DFT results

At the r2SCAN level, monoclinic Rh₄O₃ in P2/c shows a volume of 11.4 Å³/atom.
According to r2SCAN+U+rVV10, monoclinic MoCoF₇ in P2₁/c has a volume of 13.5 Å³/atom.